Simulation summary

Formula & Case & Functional & Remark & Result \\
\hline
N_O defect in a-In-Ga-Zn-O with a cation ratio of In:Ga:Zn = 1:4:1 & Fermi level at the conduction band minimum, against ½N2 and ½O2 & HSE06 (relaxed in HSE06) & a learned potential made the glass; not checked against measurements, and a related check on crystals missed & standard deviation of the defect formation energy across sites (q = +1) 0.42 eV; standard deviation of the defect formation energy across sites (q = 0) 0.21 eV; standard deviation of the defect formation energy across sites (q = -1) 0.31 eV \\
N on O's site in amorphous Ga2O3 & Fermi level at the conduction band minimum, against ½N2 and ½O2 & DD-PBE0 & a learned potential made the glass; not checked against measurements, and a related check on crystals missed & standard deviation of the defect formation energy across sites (q = +1) 0.41 eV; standard deviation of the defect formation energy across sites (q = -1) 0.30 eV \\
N dopant at the O site of amorphous Ga-Zn-O with cation ratio Ga:Zn = 1:5 & Fermi level at the conduction band minimum, against ½N2 and ½O2 & HSE06 (relaxed in HSE06) & a learned potential made the glass; not checked against measurements, and a related check on crystals missed & standard deviation of the defect formation energy across sites (q = +1) 0.58 eV; standard deviation of the defect formation energy across sites (q = 0) 0.17 eV; standard deviation of the defect formation energy across sites (q = -1) 0.28 eV \\
chlorine incorporated in place of oxygen in a low-density amorphous InGaZnO$_4$ network (mass density 4.75 g/cm³) & Fermi level at the conduction band minimum, against ½Cl2 and ½O2 & HSE06 (relaxed in HSE06) & a learned potential made the glass; not checked against measurements; some of its traps are shallow in r2SCAN, and may ionise in a larger cell & standard deviation of the defect formation energy across sites (q = -1) 0.50 eV \\
interstitial hydrogen in amorphous indium gallium oxide (In:Ga = 1:2) & Fermi level at the conduction band minimum, against ½H2 & DD-PBE0 & a learned potential made the glass; not checked against measurements; some of its traps are shallow in r2SCAN, and may ionise in a larger cell & standard deviation of the defect formation energy across sites (q = -1) 0.40 eV \\
interstitial H in amorphous In-Ga-Zn oxide (In:Ga:Zn = 1:3:2) & Fermi level at the conduction band minimum, against ½H2 & DD-PBE0 & a learned potential made the glass; not checked against measurements; some of its traps are shallow in r2SCAN, and may ionise in a larger cell & standard deviation of the defect formation energy across sites (q = -1) 0.30 eV \\
interstitial O in amorphous In-Ga-Zn-O with an In:Ga:Zn atomic ratio of 3:1:1 & Fermi level at the conduction band minimum, against ½O2 & DD-PBE0 & a learned potential made the glass; not checked against measurements, and a related check on crystals missed & standard deviation of the defect formation energy across sites (q = 0) 0.21 eV; standard deviation of the defect formation energy across sites (q = -2) 0.41 eV \\
interstitial fluorine in amorphous indium zinc oxide (In:Zn = 1:5) & Fermi level at the conduction band minimum, against ½F2 & DD-PBE0 & a learned potential made the glass; not checked against measurements & standard deviation of the defect formation energy across sites (q = -1) 0.36 eV \\
substitutional hydrogen on an oxygen site, H_O, in amorphous indium gallium zinc oxide (In:Ga:Zn = 5:1:3) & Fermi level at the conduction band minimum, against ½O2 and ½H2 & HSE06 & a learned potential made the glass; not checked against measurements & standard deviation of the defect formation energy across sites (q = +1) 0.37 eV \\
interstitial H in amorphous In-Ga-Zn-O with an In:Ga:Zn atomic ratio of 2:1:2 & Fermi level at the conduction band minimum, against ½H2 & DD-PBE0 & a learned potential made the glass; not checked against measurements; some of its traps are shallow in r2SCAN, and may ionise in a larger cell & standard deviation of the defect formation energy across sites (q = -1) 0.39 eV \\
F dopant at the O site of amorphous In-Zn-O with cation ratio In:Zn = 1:3 & Fermi level at the conduction band minimum, against ½F2 and ½O2 & HISS & a learned potential made the glass; not checked against measurements; the sites that gave a value needn't be typical; some sites trap no further electrons; some of its traps are shallow in r2SCAN, and may ionise in a larger cell & standard deviation of the defect formation energy across sites (q = -1) 0.76 eV \\
interstitial hydrogen in amorphous indium zinc oxide (In:Zn = 5:1) & Fermi level at the conduction band minimum, against ½H2 & HSE06 & a learned potential made the glass; not checked against measurements; some of its traps are shallow in r2SCAN, and may ionise in a larger cell & standard deviation of the defect formation energy across sites (q = -1) 0.47 eV \\
interstitial hydrogen in amorphous gallium zinc oxide (Ga:Zn = 5:1) & Fermi level at the conduction band minimum, against ½H2 & DD-PBE0 & a learned potential made the glass; not checked against measurements & standard deviation of the defect formation energy across sites (q = +1) 0.22 eV; formation energy standard deviation across sites (charge -1, -1 state restricted to the hydride) 0.32 eV \\
interstitial H in amorphous In-Ga-Zn oxide (In:Ga:Zn = 1:2:1) & Fermi level at the conduction band minimum, against ½H2 & HISS & a learned potential made the glass; not checked against measurements & standard deviation of the defect formation energy across sites (q = +1) 0.31 eV; formation energy standard deviation across sites (charge -1, -1 state restricted to the hydride) 0.42 eV \\
F_O defect in a-In-Ga-Zn-O with a cation ratio of In:Ga:Zn = 3:2:1 & Fermi level at the conduction band minimum, against ½F2 and ½O2 & HISS & a learned potential made the glass; not checked against measurements & standard deviation of the defect formation energy across sites (q = +1) 0.33 eV \\
interstitial O in amorphous In-Ga oxide (In:Ga = 1:1) & Fermi level at the conduction band minimum, against ½O2 & HISS & a learned potential made the glass; not checked against measurements, and a related check on crystals missed & standard deviation of the defect formation energy across sites (q = 0) 0.19 eV; standard deviation of the defect formation energy across sites (q = -2) 0.32 eV \\
N dopant at the O site of amorphous In-Ga-O with cation ratio In:Ga = 2:1 & Fermi level at the conduction band minimum, against ½N2 and ½O2 & DD-PBE0 & a learned potential made the glass; not checked against measurements, and a related check on crystals missed & standard deviation of the defect formation energy across sites (q = +1) 0.55 eV; standard deviation of the defect formation energy across sites (q = -1) 0.24 eV \\
interstitial hydrogen in amorphous indium zinc oxide (In:Zn = 2:1) & Fermi level at the conduction band minimum, against ½H2 & HISS & a learned potential made the glass; not checked against measurements; some of its traps are shallow in r2SCAN, and may ionise in a larger cell & standard deviation of the defect formation energy across sites (q = -1) 0.59 eV; formation energy standard deviation across sites (charge -1, -1 state restricted to the hydride) 0.45 eV \\
interstitial H in amorphous In-Ga-Zn-O with an In:Ga:Zn atomic ratio of 2:3:1 & Fermi level at the conduction band minimum, against ½H2 & HISS & a learned potential made the glass; not checked against measurements; some of its traps are shallow in r2SCAN, and may ionise in a larger cell & standard deviation of the defect formation energy across sites (q = -1) 0.51 eV \\
O vacancy occupied by two H in amorphous In-Ga-Zn oxide with In:Ga:Zn = 1:1:2 & Fermi level at the conduction band minimum, against ½O2 and ½H2 & HSE06 & a learned potential made the glass; not checked against measurements & standard deviation of the defect formation energy across sites (q = +2) 0.22 eV; standard deviation of the defect formation energy across sites (q = 0) 0.29 eV \\
interstitial fluorine in amorphous indium zinc oxide (In:Zn = 1:2) & Fermi level at the conduction band minimum, against ½F2 & DD-PBE0 & a learned potential made the glass; not checked against measurements & standard deviation of the defect formation energy across sites (q = -1) 0.23 eV \\
interstitial F in amorphous In-Ga-Zn-O with an In:Ga:Zn atomic ratio of 5:1:6 & Fermi level at the conduction band minimum, against ½F2 & DD-PBE0 & a learned potential made the glass; not checked against measurements & standard deviation of the defect formation energy across sites (q = -1) 0.27 eV \\
oxygen vacancy (V_O) in amorphous indium gallium zinc oxide with In:Ga:Zn = 10:1:1 & Fermi level at the conduction band minimum, against ½O2 & HSE06 & a learned potential made the glass; not checked against measurements & standard deviation of the defect formation energy across sites (q = +2) 0.65 eV \\
an O vacancy holding one H in amorphous In-Ga oxide (In:Ga = 3:1) & Fermi level at the conduction band minimum, against ½O2 and ½H2 & DD-PBE0 & a learned potential made the glass; not checked against measurements; some of its traps are shallow in r2SCAN, and may ionise in a larger cell & standard deviation of the defect formation energy across sites (q = -1) 0.54 eV \\